At the r2SCAN level, Mo interstitial in a-Y2O3 (charge 0, mean over cells' lowest sites) (remark: this method missed its lab check; a learned potential made the glass; charge or spin leaves the guest in some cells) shows a distance from Mo to its nearest atom of 2.05 Å.